{"formula": "Ba2Gd(BO3)2Cl", "sg": "P21/m", "xc": "r2SCAN", "rms displacement along one axis at 298 K (Ba) [Å]": 0.102, "rms displacement along one axis at 298 K (Gd) [Å]": 0.074, "rms displacement along one axis at 298 K (B) [Å]": 0.086, "rms displacement along one axis at 298 K (O) [Å]": 0.109, "rms displacement along one axis at 298 K (Cl) [Å]": 0.146}
{"formula": "AgSb5O13", "sg": "Cmcm", "xc": "r2SCAN", "rms displacement along one axis at 298 K (Ag) [Å]": 0.168, "rms displacement along one axis at 298 K (Sb) [Å]": 0.058, "rms displacement along one axis at 298 K (O) [Å]": 0.083}
{"formula": "Rb2Se3", "sg": "Cmc21", "xc": "r2SCAN+rVV10", "rms displacement along one axis at 298 K (Rb) [Å]": 0.160, "rms displacement along one axis at 298 K (Se) [Å]": 0.150}
{"formula": "MgCdS2", "sg": "P-4m2", "xc": "r2SCAN", "rms displacement along one axis at 298 K (Mg) [Å]": 0.119, "rms displacement along one axis at 298 K (Cd) [Å]": 0.128, "rms displacement along one axis at 298 K (S) [Å]": 0.113}
{"formula": "LaCO", "sg": "C2/m", "xc": "r2SCAN", "rms displacement along one axis at 298 K (La) [Å]": 0.076, "rms displacement along one axis at 298 K (C) [Å]": 0.112, "rms displacement along one axis at 298 K (O) [Å]": 0.091}
{"formula": "YCoB2", "sg": "Pnma", "xc": "r2SCAN", "rms displacement along one axis at 298 K (Y) [Å]": 0.059, "rms displacement along one axis at 298 K (Co) [Å]": 0.063, "rms displacement along one axis at 298 K (B) [Å]": 0.068}
{"formula": "pyrochlore Y2Pt2O7", "xc": "r2SCAN", "rms displacement along one axis at 298 K (Y) [Å]": 0.065, "rms displacement along one axis at 298 K (Pt) [Å]": 0.046, "rms displacement along one axis at 298 K (O) [Å]": 0.067}
{"formula": "RbSc5Te8", "sg": "C2/m", "xc": "r2SCAN+rVV10", "rms displacement along one axis at 298 K (Rb) [Å]": 0.253, "rms displacement along one axis at 298 K (Sc) [Å]": 0.105, "rms displacement along one axis at 298 K (Te) [Å]": 0.102}